Experiment gives RuO4 (C2/c) a density of 3.29 g/cm³ (monoclinic, relative density). RuO₄ (C2/c) was studied in r2SCAN+rVV10, where its hull distance equals 89 meV atom⁻¹, its cohesive energy Ec equals 4.30 eV/atom and its mass per unit volume equals 3.82 g/cc.

Within r2SCAN + SOC, electrons in vendidaite (Al₂(SO₄)(OH)₃Cl·6H₂O) is found to have a Seebeck coefficient at 600 K and a carrier concentration of 1e+18 cm⁻³ of -495 uV/K, a Seebeck coefficient at 600 K and a carrier concentration of 1e+19 cm⁻³ of -299 uV/K and a Seebeck coefficient at 600 K and a carrier concentration of 1e+20 cm⁻³ of -126 uV/K.

Within DFT (r2SCAN), ZnMgGeO₄ (P4₁22) (at 300 kelvin) is found to have a phonon thermal conductivity along the a axis of 17 W m⁻¹ K⁻¹, a κL,b of 17 W m⁻¹ K⁻¹ and a phonon thermal conductivity parallel to c of 18 W m⁻¹ K⁻¹.

Holes in Ag₃K₃As₂ (R-3m) was studied in r2SCAN + SOC, where its Seebeck coefficient at 900 K and a carrier concentration of 1e+18 cm⁻³ equals 704 uV/K, its Seebeck coefficient at 900 K and a carrier concentration of 1e+19 cm⁻³ equals 514 uV/K, its Seebeck coefficient at 900 K and a carrier concentration of 1e+20 cm⁻³ equals 324 uV/K and its Seebeck coefficient at 900 K and a carrier concentration of 1e+21 cm⁻³ equals 165 uV/K.